DFT results

With LAK on r²SCAN geometries, we obtain for an O atom (neighbours Zn at 1.86 Å (which has 2 O), Zn at 2.00 Å (4 O), Zn at 2.01 Å (4 O), Zn at 2.04 Å (4 O); 2.8 Å from the defect) at an O vacancy (charge +1; the missing O was bonded to 1 Ga and 2 Zn; nearest metals Zn at 1.8 Å, Ga at 1.8 Å, Zn at 2.3 Å, Zn at 2.6 Å and Zn at 3.2 Å) in amorphous InGaZnO4 (a-InGaZnO4) (remark: a learned potential made the glass; it may ionize in a larger cell; this form is never the stable one in HSE06) a local s spin magnetization inside the PAW sphere of 0.005 electrons and a l = 1 projected spin population in the atom's PAW augmentation sphere of 0.074 electrons.